DFT results

interstitial O near the a-SiO2/a-InGaZnO4 interface in structure model 2 (amorphous InGaZnO4 side of interface 2, depth 1.1 Å, bound to 2 In and 1 Zn in the +2 charge state, 2 In and 1 Zn in the -2 state) was studied in r2SCAN (remark: one site in one model; a metastable level in HSE06; the glass itself may hold the carrier; the defect moves or rebonds away from this site; not converged with the cell's size; the same calculation in HSE06 missed its lab check), where its transition level above valence band of amorphous InGaZnO4 (0/-1) equals 1.46 eV.